Computed values

SbO(AsO4) in P212121, (010) surface, ending in O over OAs, half a plane of O, O, Sb, O and O, from the bulk band edges; HSE06; E_vac − E_VBM 12.81 eV
(100)-oriented Ni4TiGeO8 surface in F-43m, #216, terminated by a half-occupied layer of Ni2O4 over Ge, from the bulk band edges; r2SCAN+U; E_vac − E_VBM 7.41 eV
(110)-oriented Mg4Te3S surface in Pmn21, #31, terminated by MgS over MgTe, from the bulk band edges; HSE06; E_vac − E_VBM 6.24 eV
(0001)-oriented Sc2CF2 surface in R-3m, #166, terminated by F over Sc, from the bulk band edges; HSE06; E_vac − E_VBM 5.21 eV
(010)-oriented AgZnPO4 surface in P21/c, #14, terminated by ZnO2 over O, from the bulk band edges; r²SCAN; E_vac − E_VBM 6.52 eV
chondrodite (Mg5Si2O8F2), (001) slab, terminated by O over MgO, from the bulk band edges; HSE06; E_vac − E_VBM 8.90 eV
(100)-oriented MgAs2 surface in I4122, #98, terminated by As over 2 Mg, from the bulk band edges; HSE06; E_vac − E_VBM 5.91 eV
nickelblödite (Na2Ni(SO4)2·4H2O), (001) slab, terminated by O over H, from the bulk band edges; r2SCAN+U; E_vac − E_VBM 7.22 eV
NbVO5 in Pnma, (101) surface, ending in half a plane of O over Nb, from the bulk band edges; r²SCAN; E_vac − E_VBM 8.84 eV
(310)-oriented GeVO4 surface in I41md, #109, terminated by 2 O over GeV, from the bulk band edges; HSE06; E_vac − E_VBM 8.09 eV
(101)-oriented CdZn2S3 surface in Cc, #9, terminated by S over CdZn2S, from the bulk band edges; HSE06; E_vac − E_VBM 6.65 eV
(100)-oriented CsB9H14 surface in P-1, #2, terminated by H (out of BH) over 2 H (out of B2H5), a half-occupied layer of H, a half-occupied layer of H, B2H3 (out of B2H5), B, B (out of BH) and BH, from the bulk band edges; r²SCAN; E_vac − E_VBM 6.09 eV